clean TiN(100), reaction MoCl5 → MoCl4* + Cl* at a full inhibitor layer of butyltrihydroxysilane (bound by Si(nBu)(OH)3 → SiC4H11O3* + ½ H2; 5.6 per nm²), 1.78 nm² surface unit cell, gas-phase pressure of 10 Pa; transition-state theory on r2SCAN+rVV10 (remark: not checked against measurements; a surface atom is drawn up, over an unknown barrier; from a constrained structure, not a true saddle; the adsorbed precursor is ionized, so this holds only at about one per cell; with estimated vibrations); k_B T² d ln k/dT for the reaction from the adsorbed state at 400 °C: 4.94 eV; log10(ν / s⁻¹) of the reaction out of the adsorbed state at 400 °C: 10.8; log10 of the rate constant from the adsorbed state in s⁻¹ at 400 °C: -26.2
Se solute at the Σ5(310)[001] STGB in fcc Cu, 0.81 nm² per solute atom; RPBE (remark: the same calculation in r2SCAN missed its lab check); minimum segregation energy over all sites, relative to a substitutional site in bulk Cu (negative if bound): -0.73 eV
Ir in Fm3̄m, cleavage along a (111) plane decorated with H interstitials, hydrogen sheet concentration 3.91/nm², equivalent to 1 in every 4 primitive planar cells, neutral supercell, split at an interlayer distance of 2.22 Å and then relaxed, H on the exposed face; r2SCAN meta-GGA; Bader charge on H: -0.06 e; d_min(H-Ir): 1.585 Å; H height above the topmost host atom: 1.58 Å
reaction (Cp)* → CHCHCHCHCH* on Ni/Si-terminated NiSi(111); harmonic transition-state theory on optB88-vdW//rev-vdW-DF2 (remark: the same calculation in rev-vdW-DF2 missed its lab check on barriers); decadic logarithm of the forward rate coefficient in s⁻¹ at 200 °C: -3.7; decadic logarithm of the forward rate coefficient in s⁻¹ at 300 °C: -0.7; decadic logarithm of the forward rate coefficient in s⁻¹ at 400 °C: 1.4; log10(k_−1/s⁻¹), reverse step, T = 300 °C: 2.3